First-principles data

crystal  system  theory  remark  result
otherwise clean Si(001)-2×1, with its top layer of Ge  reaction H* + H* → H2(g) (recombinative desorption) at neighbouring atoms of two dimers in one row (Ge-H and Ge-H), 2.36 nm² cell  HSE06-D3(BJ)//r²SCAN+rVV10  r2SCAN+rVV10 missed its lab check on barriers; a state with two lone dangling bonds may have a lower, spin-polarized form  activation energy from the start of the reaction path 1.57 eV; reverse reaction barrier relative to the adsorbed product state 0.70 eV
F/Si(100)-(2×1) with F-Si-Si-F dimers  etch step (*Si)CF3 + F2(g) → *SiF + CF4(g) (F2 breaking the last C-Si back bond; once the site has reacted with 2 F2; C in place of the reacting Si atom), in-plane cell area of 1.18 nm²  r²SCAN+rVV10  its k-points omit Γ, so the gap may be too wide; may include the relief of strain in an etched pit  calculated band gap Eg of the thin slab after reaction (surface states included, any gas-phase product removed) 1.56 eV